Simulation summary

Calculations on Mg4PdCu3 (space group #123) with LAK yield a density of electronic states g(E) within roughly 0.2 eV on either side of the Fermi level of 0.300 states/eV per atom.

With PBEsol, we obtain for Mn5Co6Cd (space group #65) (remark: doubtful) a density of electronic states g(E) within roughly 0.4 eV on either side of the Fermi level of 0.887 states/eV per atom.

With TASK, we obtain for Sr2HgGe (space group #225) (remark: doubtful) an absorption index k at 589 nm of 3.873 and an absorption index k at 193 nm of 1.622.

Calculations on Sc2PdSb3 (space group #115) with PBEsol (remark: doubtful) yield a density of electronic states g(E) within roughly 0.2 eV on either side of the Fermi level of 0.645 states/eV per atom.